DFT results

Calculations on Cu substituting for Ru at the coincidence interface of RuAl(110) with Ti-terminated TiN(111) (1 solute per 1.64 nm², 13:21 surface unit cell match, twist angle 11.3°, TiN strain 1.7% and -1.2%) with r²SCAN (remark: not checked against measurements; an idealized interface, with no sites tried inside the TiN; the conductor would break within itself first) yield a free surface segregation energy, bulk RuAl substitutional site → RuAl fracture surface (negative when surface-bound) of -0.52 eV. Calculations on phosphorus on Al sites in the RuAl(110) / Si-terminated 3C-SiC(111) coincidence interface (1 solute per 1.64 nm², 13:20 surface unit cell match, twist angle 16.1°, SiC strain 0.8% and -1.3%) with r²SCAN (remark: not checked against measurements; an idealized interface, with no sites tried inside the SiC; the host has moments that may be an artifact) yield a free surface segregation energy, bulk RuAl substitutional site → RuAl fracture surface (negative when surface-bound) of -0.68 eV.